First-principles data

With binary-encounter-Bethe (BEB) theory on Hartree-Fock orbitals with an ωB97M-V threshold, we obtain for gaseous NBr3 (name: nitrogen tribromide) (remark: not checked against measurements) a maximum total electron-impact ionization cross section of 13.2 Å² and an electron kinetic energy at the ionisation cross-section peak (E_peak) of 66 eV.